Task: estimate the r2SCAN meta-GGA result for La₁₁Y₅O₂₄ (C2).
Answer: highest polar longitudinal frequency 560 cm-1

Q: What does r2SCAN+rVV10 give for vanadium(V) oxide (C2/m) (at T = 600 K)?
A: The frequency below which heat is carried (50%) is 90 cm-1 and the frequency below which heat is carried (90%) is 597 cm-1.

Task: estimate the r2SCAN + SOC result for holes in Zn2OSe (I-42d) (remark: The undoped crystal's own electrons and holes change the coefficient by 10 μV/K or more up to 10¹⁸ per cm³ at 900 K, and the second set's often at heavier doping and lower temperature too. Those values hang on the gap, and on giving electrons and holes the same relaxation time. r2SCAN usually makes a gap too narrow. HSE06 gives these bands a gap of 1.80 eV).
Answer: highest power factor over relaxation time (300 K) 13 ×10¹⁰ W/(m K² s), highest power factor over relaxation time (600 K) 31 ×10¹⁰ W/(m K² s) and highest power factor over relaxation time (900 K) 45 ×10¹⁰ W/(m K² s)

Task: estimate the r2SCAN meta-GGA result for Cd₃O₂S (Cc) (at T = 300 K).
Answer: lattice thermal conductivity (a) 4.0 W/(m K), lattice thermal conductivity (b) 3.5 W/(m K) and lattice thermal conductivity (c) 4.1 W/(m K)

Task: estimate the r2SCAN meta-GGA result for Ba₂AgCuTe₂F₂ (P4̄m2).
Answer: nearest neighbours (Ba–F) 2.67 Å, nearest neighbours (Ag–Te) 2.80 Å and nearest neighbours (Cu–Te) 2.80 Å

Task: estimate the r2SCAN meta-GGA result for Zr₂FePdBi₂ (I4̄2d) (at T = 300 K).
Answer: lattice thermal conductivity (a) 6.5 W/(m K), lattice thermal conductivity (b) 6.5 W/(m K) and lattice thermal conductivity (c) 6.4 W/(m K)

Q: What does r2SCAN+rVV10 give for Nb2PtSe2S4 (C2/m) (at 300 K)?
A: The median free path (heat carriers) is 76 nm, the median speed (heat carriers) is 2.7 km/s and the median lifetime (heat carriers) is 33 ps.

Task: estimate the r2SCAN meta-GGA result for Ta₃Sb(PO₄)₆ (R3) (remark: signs depend on the cell's orientation).
Answer: piezoelectric stress coefficient (e11) -0.22 C/m², piezoelectric stress coefficient (e14) -0.03 C/m², piezoelectric stress coefficient (e15) -0.11 C/m², piezoelectric stress coefficient (e22) -0.39 C/m², piezoelectric stress coefficient (e31) -0.14 C/m² and piezoelectric stress coefficient (e33) 0.05 C/m²

Q: What does r2SCAN meta-GGA give for MgPdTeO₆ (P3̄1c)?
A: The rms displacement at 298 K (O, c) is 0.077 Å and the rms displacement at 298 K (O, perpendicular to c) is 0.071 Å.

Task: estimate the r2SCAN meta-GGA result for Gd₄Zr₃O₁₂ (P1̄).
Answer: rms displacement at 298 K (O, a) 0.076 Å, rms displacement at 298 K (O, b) 0.080 Å and rms displacement at 298 K (O, c) 0.081 Å

Task: estimate the r2SCAN meta-GGA result for Na₃ReO₅ (P3₁21) (remark: signs depend on the cell's orientation).
Answer: piezoelectric stress coefficient (e11) 0.37 C/m² and piezoelectric stress coefficient (e14) -0.05 C/m²

Q: What does r2SCAN+rVV10 give for Sr₄P₂Se (Fd3̄m)?
A: The highest phonon frequency is 282 cm-1, the mean phonon frequency is 141 cm-1, the Debye temperature of the mean phonon frequency is 270 K, the widest phonon gap is 20 cm-1, the zero point energy is 26.2 meV/atom and the isochoric specific heat at 298 K is 0.339 J/(g K).

Task: estimate the r2SCAN+rVV10 result for ZrTiS6 (Pm) (at 300 K).
Answer: lattice thermal conductivity (a) 6.9 W/(m K), lattice thermal conductivity (b) 12 W/(m K) and lattice thermal conductivity (c) 1.5 W/(m K)

Task: estimate the r2SCAN meta-GGA result for Fe₃Al₂Si₃ (P1̄).
Answer: mean on site force constant (Fe) 281 N/m, mean on site force constant (Al) 177 N/m and mean on site force constant (Si) 219 N/m

Q: What does r2SCAN + SOC give for holes in Cu₂CdGeTe₂Se₂ (C2) (remark: The undoped crystal's own electrons and holes change the coefficient by 10 μV/K or more up to 10¹⁸ per cm³ at 300 K, up to 10¹⁹ at 600 K and up to 10²⁰ at 900 K, and the second set's often at heavier doping and lower temperature too. Those values, of which some even have their sign reversed, hang on the gap, and on giving electrons and holes the same relaxation time. r2SCAN usually makes a gap too narrow. HSE06 gives these bands a gap of 0.69 eV)?
A: The Seebeck coefficient at 900 K (doping 1e+18 per cm³) is -87 μV/K, the Seebeck coefficient at 900 K (doping 1e+19 per cm³) is -2 μV/K, the Seebeck coefficient at 900 K (doping 1e+20 per cm³) is 235 μV/K and the Seebeck coefficient at 900 K (doping 1e+21 per cm³) is 129 μV/K.

Task: estimate the r2SCAN meta-GGA result for SrGdSi₄N₇ (P6₃mc).
Answer: volume 12.0 Å³/atom

Q: What does r2SCAN meta-GGA give for La₂MnZnAs₂O₂ (P4̄m2)?
A: The mean phonon frequency (La) is 132 cm-1, the mean phonon frequency (Mn) is 169 cm-1, the mean phonon frequency (Zn) is 136 cm-1, the mean phonon frequency (As) is 151 cm-1 and the mean phonon frequency (O) is 365 cm-1.

Task: estimate the r2SCAN + SOC result for TiRuRhAl (F4̄3m) (remark: The undoped crystal's own electrons and holes change the coefficient by 10 μV/K or more up to 10¹⁹ per cm³ at 300 K, up to 10²⁰ at 600 K and up to 10²⁰ at 900 K, and the second set's often at heavier doping and lower temperature too. Those values, of which some even have their sign reversed, hang on the gap, and on giving electrons and holes the same relaxation time. HSE06 gives these bands a gap of 0.45 eV).
Answer: undoped carriers of each sign (300 K) 9.3e+18 per cm³, undoped carriers of each sign (600 K) 4.5e+19 per cm³ and undoped carriers of each sign (900 K) 1.1e+20 per cm³

Q: What does r2SCAN meta-GGA give for cubic perovskite potassium magnesium trifluoride?
A: The vibrational free energy (50 K) is 49 meV/atom, the vibrational free energy (100 K) is 48 meV/atom, the vibrational free energy (200 K) is 36 meV/atom, the vibrational free energy (298 K) is 16 meV/atom, the vibrational free energy (600 K) is -86 meV/atom and the vibrational free energy (1000 K) is -279 meV/atom.

Q: What does r2SCAN+rVV10 and r2SCAN give for LiSrBi (Pnma)?
A: The electron Frohlich coupling is 0.965, the electron polaron binding is 18 meV, the electron polaron mass is 0.59 m_e, the hole Frohlich coupling is 0.644, the hole polaron binding is 12 meV and the hole polaron mass is 0.24 m_e.

Task: estimate the HSE06 + SOC result for holes in tantalum dioxide (I4₁/a) (remark: The holes are so heavy that they may hop rather than move in bands, which the calculation assumes).
Answer: Seebeck coefficient at 900 K (doping 1e+18 per cm³) 502 μV/K, Seebeck coefficient at 900 K (doping 1e+19 per cm³) 638 μV/K, Seebeck coefficient at 900 K (doping 1e+20 per cm³) 444 μV/K and Seebeck coefficient at 900 K (doping 1e+21 per cm³) 253 μV/K

Q: What does r2SCAN + SOC give for holes in Y(SeO₄)F (C2/m) (remark: The holes are so heavy that they may hop rather than move in bands, which the calculation assumes)?
A: The Seebeck coefficient at 900 K (doping 1e+18 per cm³) is 863 μV/K, the Seebeck coefficient at 900 K (doping 1e+19 per cm³) is 664 μV/K, the Seebeck coefficient at 900 K (doping 1e+20 per cm³) is 466 μV/K and the Seebeck coefficient at 900 K (doping 1e+21 per cm³) is 268 μV/K.

Task: estimate the r2SCAN meta-GGA result for calcium magnesium pyrophosphate (P1̄) (at T = 300 K).
Answer: cubic forces at classical thermal displacements percent of harmonic 12, four phonon percent of heat carrying phonons scattering 15 and tunnelling percent of conductivity 25

Q: What does r2SCAN meta-GGA give for kiddcreekite (Cu₆SnWS₈) (at T = 600 K)?
A: The lattice thermal conductivity is 3.0 W/(m K), the isotopically pure lattice thermal conductivity is 3.0 W/(m K), the lattice thermal conductivity in 100 nm grains is 1.8 W/(m K), the lattice thermal diffusivity is 1.5 mm²/s, the isochoric heat capacity is 2.05 MJ/(m³ K) and the heat capacity weighted anharmonic linewidth percent of frequency is 6.4.